The (11-20) surface of CdHgSeTe in P3m1 (8.9 Å film) was studied in GGA-PBEsol, where its calculated minimum vertical band gap equals 0.982 eV.